Ga2ZnIr3 (P4/mmm), (110) slab, 8.5 Å thick by r2SCAN -> work function φ 5.1 eV
Zn2PtZr (F-43m), (110) slab, 4.5 Å thick by PBEsol -> work function φ 4.2 eV
Co2PdGe2 (P4/mbm), (101) slab, 8.8 Å thick by PBEsol -> work function φ 4.6 eV
MoV2O6 (P42/mnm), (100) slab, 9.3 Å thick by PBEsol (remark: doubtful) -> work function φ 5.6 eV